DFT results

The reaction O-H* + SiMe3(NHSiMe3) → O-SiMe3* + SiMe3(NH2) (SiMe3(NHSiMe3) = hexamethyldisilazane) on OH-terminated amorphous HfO2 (6.7 OH nm⁻²) (surface cell area 1.19 nm²) was studied in r²SCAN+rVV10 (remark: one patch of a glass that a learned potential made), where its Bader atomic charge of the O atom taking part in the reaction, at the transition state equals -1.37 e, its Bader atomic charge of the H atom taking part in the reaction, at the transition state equals 0.45 e, its Bader atomic charge of the Si atom taking part in the reaction, at the transition state equals 2.96 e and its Bader atomic charge of the N atom taking part in the reaction, at the transition state equals -1.71 e.
Within r²SCAN+rVV10, the reaction O-H* + MoCl5 → O-MoCl4* + HCl at a full inhibitor layer of pinacolborane (bound by HBpin + H* → BC6H12O2* + H2; 2.8 per nm²) on amorphous SiO2 with 4.1 OH per nm² (1.45 nm² cell) (remark: one patch of a glass that a learned potential made; the reference layer relaxed to a lower form; the slab has a lower form) is found to have a Bader atomic charge of the O atom taking part in the reaction, at the transition state of -1.40 e, a Bader atomic charge of the H atom taking part in the reaction, at the transition state of 0.47 e, a Bader atomic charge of the Mo atom taking part in the reaction, at the transition state of 2.18 e and a Bader atomic charge of the Cl atom taking part in the reaction, at the transition state of -0.43 e.